DFT results

- TaH(CH₃)₃Cl + AlH₃ → TaH₂(CH₃)₃ + AlH₂Cl (gas-phase ligand exchange): ωB97X-D3(BJ) Ta–Cl bond distance (reacting bond, first reactant) 2.30 Å, Mayer's bond order for the reacting tantalum-chlorine bond in the first-listed reactant 1.09, first reactant's Hirshfeld charge on tantalum 0.65 e, bond distance d(Al–H) (reactant 2, reacting bond) 1.59 Å, Al-H Mayer BO (reacting bond, reactant 2) 0.95, Hirshfeld charge on Al in the second reactant 0.49 e